DFT results

With DFT (PBEsol), we obtain for neutral B at an interstitial site in Pt1 Rh3 Te8 (No. 12) (supercell of 36 atoms) a DOS near EF (about ±0.4 eV) of 0.377 states/eV per atom.
Calculations on a neutral Ba vacancy defect in As1 Ba2 (No. 225) (supercell of 24 atoms) with DFT (r2SCAN) yield a DOS near EF (about ±0.4 eV) of 0.602 states/eV per atom.
With DFT (LDA), we obtain for Al1 Ga3 Ni2 Y2 (No. 8) a DOS near EF (about ±0.4 eV) of 0.446 states/eV per atom.
With DFT (PBEsol), we obtain for Zr replacing Hf in Ba2 Hf1 La1 O6 (No. 12) (site fraction 1/4) a DOS near EF (about ±0.4 eV) of 0.819 states/eV per atom.
With OFR2, we obtain for Y2Ir3Ga (R-3m) a DOS near EF (about ±0.4 eV) of 0.630 states/eV per atom.
With DFT (r2SCAN), we obtain for a sheet of InSb2Te4 a DOS near EF (about ±0.4 eV) of 0.361 states/eV per atom.
Calculations on Ca2Al3Se6 (C2/m) with AM05 yield a DOS near EF (about ±0.4 eV) of 0.360 states/eV per atom.
With vdW-DF2, we obtain for V5Se4 (I4/m) a DOS near EF (about ±0.4 eV) of 0.730 states/eV per atom.
With DFT (PBEsol), we obtain for a neutral Ba vacancy defect (site 1 of 3) in Ba3 La1 O12 Ti4 (No. 123) (supercell of 40 atoms) a DOS near EF (about ±0.4 eV) of 0.000 states/eV per atom.
With r²SCAN+SOC, we obtain for Au3 Pd4 Ti4 (No. 139) a DOS near EF (about ±0.4 eV) of 0.629 states/eV per atom.
With r²SCAN+rVV10, we obtain for Zr replacing Hf in Hf1 Mg1 Pd2 (No. 225) (site fraction 1/8) a DOS near EF (about ±0.4 eV) of 0.564 states/eV per atom.
Calculations on a neutral Nb vacancy defect in a sheet of Br8 Nb3 (supercell of 33 atoms) with DFT (r2SCAN) (remark: doubtful: the average over energy may be far from the value at the Fermi level itself, and can even change the other way) yield a DOS near EF (about ±0.4 eV) of 0.264 states/eV per atom.
Calculations on Sb replacing Sn in Mg2 Si1 Sn1 Sr1 (No. 107) (site fraction 1/5) with AM05 yield a DOS near EF (about ±0.4 eV) of 0.380 states/eV per atom.
Calculations on Si replacing Ga (site 2 of 3) in Ga4 La2 Mg1 Zn3 (No. 21) (site fraction 1/12) with DFT (PBEsol) yield a DOS near EF (about ±0.4 eV) of 0.321 states/eV per atom.
Calculations on Cl substituting for Se in Sc5CSe4 (I4/m) (1 in 12) with DFT (r2SCAN) yield a DOS near EF (about ±0.4 eV) of 0.481 states/eV per atom.
Calculations on a neutral Ta vacancy defect (next to 1 C and 2 N) in C1 N1 Ta4 (No. 12) (supercell of 36 atoms) with r²SCAN+D3(BJ)-ATM yield a DOS near EF (about ±0.4 eV) of 0.302 states/eV per atom.
Calculations on a neutral Ru vacancy defect (next to 6 Al, 6 Ru and 2 Ta) in Al5 Ru6 Ta1 (No. 65) (supercell of 36 atoms) with DFT (PBEsol) yield a DOS near EF (about ±0.4 eV) of 0.625 states/eV per atom.
With SCAN, we obtain for Cr4 Sn1 (No. 87) a DOS near EF (about ±0.4 eV) of 0.649 states/eV per atom.
With r²SCAN+SOC, we obtain for Zn substituting for Cu in SrNiCuGa (R3m) (1 in 8) a DOS near EF (about ±0.4 eV) of 0.524 states/eV per atom.
Calculations on neutral antisite Pd on the Al sublattice in Al1 Mg5 Pd1 (No. 123) (supercell of 56 atoms) with hybrid DFT (HSE06) yield a DOS near EF (about ±0.4 eV) of 0.301 states/eV per atom.
Calculations on Ba2 O3 S3 Sn2 (No. 69) with AM05 (remark: doubtful) yield a DOS near EF (about ±0.4 eV) of 0.336 states/eV per atom.
With DFT (PBEsol), we obtain for Al3 As2 Ga1 N2 (No. 6) a DOS near EF (about ±0.4 eV) of 0.058 states/eV per atom.
Calculations on Co2 Fe3 Ni4 Pt3 (No. 25) with DFT (r2SCAN) yield a DOS near EF (about ±0.4 eV) of 0.502 states/eV per atom, a spin polarisation in the vicinity of the Fermi level of -42.41 % and a maximum site-projected spin moment of 3.369 Bohr magnetons.
Calculations on MgZr3C2 (P63/mmc) with MS1 yield a DOS near EF (about ±0.4 eV) of 0.513 states/eV per atom.
Calculations on Ti12ZnSn3 (Im-3m) with SG4 yield a DOS near EF (about ±0.4 eV) of 1.359 states/eV per atom and a mixing enthalpy with respect to Pm3̄m Ti₃Sn and Pm3̄m Ti₃Zn of -1.470 meV/atom.
With SG4, we obtain for Li replacing Ga (5-fold site) in Ga3 Pt1 Sr1 (No. 15) (site fraction 1/18) a DOS near EF (about ±0.4 eV) of 0.372 states/eV per atom.
Calculations on Te replacing Se in In1 Ni3 Se2 Sn1 (No. 166) (site fraction 1/8) with hybrid DFT (HSE06) yield a DOS near EF (about ±0.4 eV) of 0.306 states/eV per atom.
With hybrid DFT (HSE06), we obtain for HfZrNb2N4 (P3m1) a DOS near EF (about ±0.4 eV) of 0.183 states/eV per atom.
With DFT (PBEsol), we obtain for a neutral Al vacancy (8-fold site) in Ru3CoAl4 (P4/mmm) (32-atom cell) a DOS near EF (about ±0.4 eV) of 0.820 states/eV per atom.
With DFT (PBEsol), we obtain for Mg4YAu5 (P4/mmm) a DOS near EF (about ±0.4 eV) of 0.381 states/eV per atom.
Calculations on Cd replacing Mg in Mg1 Si1 Yb1 (No. 62) (site fraction 1/8) with optB86b-vdW yield a DOS near EF (about ±0.4 eV) of 0.168 states/eV per atom.
With DFT (r2SCAN), we obtain for neutral antisite Ca on the Mg sublattice in Ca2 Mg6 Y1 (No. 191) (supercell of 27 atoms) a DOS near EF (about ±0.4 eV) of 0.793 states/eV per atom.